Simulation summary

N substituting for O near the a-HfO2/a-In3GaZn2O8 interface, a-In3GaZn2O8 side, 0.5 Å from interface 1, local coordination 1 Ga + 1 Hf + 1 Zn; DFT-HSE06 (remark: one site in one model; this method missed its lab check); isotropic N-14 hyperfine coupling constant of the atom with the largest spin density, charge state +3 25.9 MHz
N on O's site with added H near the interface of amorphous Al2O3 on amorphous InGaZn4O7, 0.3 Å into the amorphous Al2O3 from interface 1; DFT-HSE06 (remark: one site in one model; this method missed its lab check); isotropic N-14 hyperfine coupling constant of the atom with the largest spin density, charge state +1 20.8 MHz